Calculated properties

With DFT (r2SCAN), we obtain for Cu2SbY5 (I4/mcm, no. 140) a plasma frequency of 2.15 eV, a rms Fermi velocity of 2.21 ×10⁵ m/s, a resistivity times mean free path of 25.4 ×10⁻¹⁶ Ω m², a lowest plasma frequency of 2.01 eV, a highest plasma frequency of 2.40 eV and a resistivity times mean free path along best axis of 21.6 ×10⁻¹⁶ Ω m².
With DFT (r2SCAN), we obtain for Al2BaGaZn (I4mm, no. 107) a plasma frequency of 4.55 eV, a rms Fermi velocity of 6.62 ×10⁵ m/s, a resistivity times mean free path of 17.5 ×10⁻¹⁶ Ω m², a lowest plasma frequency of 3.00 eV, a highest plasma frequency of 5.15 eV and a resistivity times mean free path along best axis of 14.4 ×10⁻¹⁶ Ω m².
Calculations on Nb3Ru (P4/mmm) with DFT (r2SCAN) yield a plasma frequency of 5.88 eV, a rms Fermi velocity of 6.87 ×10⁵ m/s, a resistivity times mean free path of 10.4 ×10⁻¹⁶ Ω m², a lowest plasma frequency of 5.65 eV, a highest plasma frequency of 5.99 eV and a resistivity times mean free path along best axis of 9.90 ×10⁻¹⁶ Ω m².
With DFT (r2SCAN), we obtain for InPd3Pt4 (C2/m, no. 12) a plasma frequency of 4.50 eV, a rms Fermi velocity of 3.38 ×10⁵ m/s, a resistivity times mean free path of 9.69 ×10⁻¹⁶ Ω m², a lowest plasma frequency of 4.07 eV, a highest plasma frequency of 5.02 eV and a resistivity times mean free path along best axis of 8.09 ×10⁻¹⁶ Ω m².
With DFT (r2SCAN), we obtain for Au2Ca2Sn (P4/mbm, no. 127) a plasma frequency of 4.82 eV, a rms Fermi velocity of 8.09 ×10⁵ m/s, a resistivity times mean free path of 17.9 ×10⁻¹⁶ Ω m², a lowest plasma frequency of 4.21 eV, a highest plasma frequency of 5.84 eV and a resistivity times mean free path along best axis of 12.4 ×10⁻¹⁶ Ω m².
Calculations on O6OsYb2Zn (C2/m, no. 12) with DFT (r2SCAN) yield a plasma frequency of 0.37 eV, a rms Fermi velocity of 0.22 ×10⁵ m/s, a resistivity times mean free path of 90.3 ×10⁻¹⁶ Ω m², a lowest plasma frequency of 0.16 eV, a highest plasma frequency of 0.51 eV and a resistivity times mean free path along best axis of 52.4 ×10⁻¹⁶ Ω m².
With DFT (r2SCAN), we obtain for B4HfV3 (Pmm2, no. 25) a plasma frequency of 3.22 eV, a rms Fermi velocity of 3.68 ×10⁵ m/s, a resistivity times mean free path of 18.4 ×10⁻¹⁶ Ω m², a lowest plasma frequency of 2.44 eV, a highest plasma frequency of 3.90 eV and a resistivity times mean free path along best axis of 13.3 ×10⁻¹⁶ Ω m².
With DFT (r2SCAN), we obtain for CdLaMgNi (Cmc2_1, no. 36) a plasma frequency of 3.35 eV, a rms Fermi velocity of 4.17 ×10⁵ m/s, a resistivity times mean free path of 19.5 ×10⁻¹⁶ Ω m², a lowest plasma frequency of 2.55 eV, a highest plasma frequency of 4.16 eV and a resistivity times mean free path along best axis of 13.0 ×10⁻¹⁶ Ω m².
Calculations on Rh5ScZn4 (P4/mmm, no. 123) with DFT (r2SCAN) yield a plasma frequency of 5.73 eV, a rms Fermi velocity of 6.54 ×10⁵ m/s, a resistivity times mean free path of 10.1 ×10⁻¹⁶ Ω m², a lowest plasma frequency of 4.96 eV, a highest plasma frequency of 6.08 eV and a resistivity times mean free path along best axis of 8.89 ×10⁻¹⁶ Ω m².
Calculations on AlNb2Ta3 (Cmmm, no. 65) with DFT (r2SCAN) yield a plasma frequency of 4.48 eV, a rms Fermi velocity of 4.01 ×10⁵ m/s, a resistivity times mean free path of 10.6 ×10⁻¹⁶ Ω m², a lowest plasma frequency of 3.84 eV, a highest plasma frequency of 5.30 eV and a resistivity times mean free path along best axis of 7.73 ×10⁻¹⁶ Ω m².
With DFT (r2SCAN), we obtain for L12 Co3Nb a plasma frequency of 4.32 eV, a rms Fermi velocity of 3.57 ×10⁵ m/s, a resistivity times mean free path of 11.0 ×10⁻¹⁶ Ω m² and a spin polarisation of current of -38 %.
With DFT (r2SCAN), we obtain for AlNi2Sc3 (Fd-3m, no. 227) a plasma frequency of 1.84 eV, a rms Fermi velocity of 1.71 ×10⁵ m/s and a resistivity times mean free path of 27.2 ×10⁻¹⁶ Ω m².
Calculations on Pd2Si3 (P6_3/mmc, no. 194) with DFT (r2SCAN) yield a plasma frequency of 6.47 eV, a rms Fermi velocity of 10.2 ×10⁵ m/s, a resistivity times mean free path of 12.3 ×10⁻¹⁶ Ω m², a lowest plasma frequency of 6.02 eV, a highest plasma frequency of 6.69 eV and a resistivity times mean free path along best axis of 11.4 ×10⁻¹⁶ Ω m².
Calculations on CuGaIrPd (F-43m, no. 216) with DFT (r2SCAN) yield a plasma frequency of 5.45 eV, a rms Fermi velocity of 6.60 ×10⁵ m/s and a resistivity times mean free path of 13.2 ×10⁻¹⁶ Ω m².
With DFT (r2SCAN), we obtain for La5Fe2 (C2/c) a plasma frequency of 1.45 eV, a rms Fermi velocity of 1.45 ×10⁵ m/s, a resistivity times mean free path of 36.5 ×10⁻¹⁶ Ω m², a lowest plasma frequency of 1.21 eV, a highest plasma frequency of 1.66 eV and a resistivity times mean free path along best axis of 28.3 ×10⁻¹⁶ Ω m².
Calculations on Ni5P3Y (Cmcm, no. 63) with DFT (r2SCAN) yield a plasma frequency of 2.61 eV, a rms Fermi velocity of 2.49 ×10⁵ m/s, a resistivity times mean free path of 19.6 ×10⁻¹⁶ Ω m², a lowest plasma frequency of 2.49 eV, a highest plasma frequency of 2.69 eV and a resistivity times mean free path along best axis of 17.3 ×10⁻¹⁶ Ω m².
With r2SCAN+rVV10, we obtain for InSbTe3 (P21/m) a plasma frequency of 0.74 eV, a rms Fermi velocity of 2.89 ×10⁵ m/s, a resistivity times mean free path of 295 ×10⁻¹⁶ Ω m², a lowest plasma frequency of 0.57 eV, a highest plasma frequency of 0.82 eV and a resistivity times mean free path along best axis of 255 ×10⁻¹⁶ Ω m².
Calculations on Al3Pt4SnY2 (P-4m2, no. 115) with DFT (r2SCAN) yield a plasma frequency of 3.93 eV, a rms Fermi velocity of 4.88 ×10⁵ m/s, a resistivity times mean free path of 17.0 ×10⁻¹⁶ Ω m², a lowest plasma frequency of 2.13 eV, a highest plasma frequency of 4.57 eV and a resistivity times mean free path along best axis of 12.3 ×10⁻¹⁶ Ω m².
With DFT (r2SCAN), we obtain for Ni15PtZn4 (P4/mmm, no. 123) a plasma frequency of 4.14 eV, a rms Fermi velocity of 3.13 ×10⁵ m/s, a resistivity times mean free path of 11.7 ×10⁻¹⁶ Ω m², a lowest plasma frequency of 3.59 eV, a highest plasma frequency of 4.39 eV and a resistivity times mean free path along best axis of 10.1 ×10⁻¹⁶ Ω m².
Calculations on HfInRh2 (I4/mmm, no. 139) with DFT (r2SCAN) yield a plasma frequency of 4.72 eV, a rms Fermi velocity of 7.16 ×10⁵ m/s, a resistivity times mean free path of 16.0 ×10⁻¹⁶ Ω m², a lowest plasma frequency of 2.18 eV, a highest plasma frequency of 7.58 eV and a resistivity times mean free path along best axis of 6.37 ×10⁻¹⁶ Ω m².
With r2SCAN+rVV10, we obtain for InSe6Ta3 (P6_3/mcm, no. 193) a plasma frequency of 2.72 eV, a rms Fermi velocity of 3.80 ×10⁵ m/s, a resistivity times mean free path of 26.1 ×10⁻¹⁶ Ω m², a lowest plasma frequency of 1.89 eV, a highest plasma frequency of 3.06 eV and a resistivity times mean free path along best axis of 19.1 ×10⁻¹⁶ Ω m².
Calculations on NbRuPt (Cmcm) with DFT (r2SCAN) yield a plasma frequency of 4.80 eV, a rms Fermi velocity of 3.92 ×10⁵ m/s, a resistivity times mean free path of 9.84 ×10⁻¹⁶ Ω m², a lowest plasma frequency of 3.97 eV, a highest plasma frequency of 5.51 eV and a resistivity times mean free path along best axis of 7.77 ×10⁻¹⁶ Ω m².
With DFT (r2SCAN), we obtain for ordered Ta2.5Nb0.5Mn2 (P4/mmm, no. 123) a plasma frequency of 4.24 eV, a rms Fermi velocity of 5.03 ×10⁵ m/s, a resistivity times mean free path of 14.4 ×10⁻¹⁶ Ω m², a lowest plasma frequency of 3.05 eV, a highest plasma frequency of 4.72 eV and a resistivity times mean free path along best axis of 11.9 ×10⁻¹⁶ Ω m².
With DFT (r2SCAN), we obtain for In2Mg3Ti3 (Amm2, no. 38) a plasma frequency of 2.43 eV, a rms Fermi velocity of 3.51 ×10⁵ m/s, a resistivity times mean free path of 32.5 ×10⁻¹⁶ Ω m², a lowest plasma frequency of 2.03 eV, a highest plasma frequency of 2.71 eV and a resistivity times mean free path along best axis of 28.5 ×10⁻¹⁶ Ω m².
With r2SCAN+rVV10, we obtain for CTe5Y6 (C2/m, no. 12) a plasma frequency of 2.78 eV, a rms Fermi velocity of 3.75 ×10⁵ m/s, a resistivity times mean free path of 24.9 ×10⁻¹⁶ Ω m², a lowest plasma frequency of 2.71 eV, a highest plasma frequency of 2.87 eV and a resistivity times mean free path along best axis of 24.5 ×10⁻¹⁶ Ω m².
Calculations on Au7GaZn3 (C2/m, no. 12) with DFT (r2SCAN) yield a plasma frequency of 6.38 eV, a rms Fermi velocity of 10.3 ×10⁵ m/s, a resistivity times mean free path of 12.9 ×10⁻¹⁶ Ω m², a lowest plasma frequency of 5.90 eV, a highest plasma frequency of 7.20 eV and a resistivity times mean free path along best axis of 10.4 ×10⁻¹⁶ Ω m².
With DFT (r2SCAN), we obtain for Au2Gd2In3IrY (Amm2, no. 38) a plasma frequency of 2.34 eV, a rms Fermi velocity of 2.91 ×10⁵ m/s, a resistivity times mean free path of 29.1 ×10⁻¹⁶ Ω m², a lowest plasma frequency of 2.12 eV, a highest plasma frequency of 2.62 eV and a resistivity times mean free path along best axis of 21.9 ×10⁻¹⁶ Ω m².
With DFT (r2SCAN), we obtain for Ba2Au3In4Sb (P-4m2) a plasma frequency of 3.15 eV, a rms Fermi velocity of 5.09 ×10⁵ m/s, a resistivity times mean free path of 27.4 ×10⁻¹⁶ Ω m², a lowest plasma frequency of 1.51 eV, a highest plasma frequency of 3.70 eV and a resistivity times mean free path along best axis of 20.2 ×10⁻¹⁶ Ω m².
Calculations on CdCr4Se8 (F-43m, no. 216) with DFT (r2SCAN) yield a plasma frequency of 0.87 eV, a rms Fermi velocity of 1.97 ×10⁵ m/s, a resistivity times mean free path of 156 ×10⁻¹⁶ Ω m² and a spin polarisation of current of 59 %.
Calculations on Co2Ni8V (C2/m, no. 12) with DFT (r2SCAN) yield a plasma frequency of 3.10 eV, a rms Fermi velocity of 2.12 ×10⁵ m/s, a resistivity times mean free path of 12.7 ×10⁻¹⁶ Ω m², a lowest plasma frequency of 2.61 eV, a highest plasma frequency of 3.43 eV and a resistivity times mean free path along best axis of 9.98 ×10⁻¹⁶ Ω m².
Calculations on AgSr3 (Cmcm, no. 63) with DFT (r2SCAN) yield a plasma frequency of 2.95 eV, a rms Fermi velocity of 3.74 ×10⁵ m/s, a resistivity times mean free path of 22.6 ×10⁻¹⁶ Ω m², a lowest plasma frequency of 2.65 eV, a highest plasma frequency of 3.25 eV and a resistivity times mean free path along best axis of 18.6 ×10⁻¹⁶ Ω m².
Calculations on FeIrNiZn (I-4m2, no. 119) with DFT (r2SCAN) yield a plasma frequency of 5.47 eV, a rms Fermi velocity of 6.38 ×10⁵ m/s, a resistivity times mean free path of 11.8 ×10⁻¹⁶ Ω m², a lowest plasma frequency of 4.50 eV, a highest plasma frequency of 7.03 eV and a resistivity times mean free path along best axis of 6.17 ×10⁻¹⁶ Ω m².